Al4SiO8 (C2/m) / r2SCAN / frequency of the highest polar LO mode: 994 cm^-1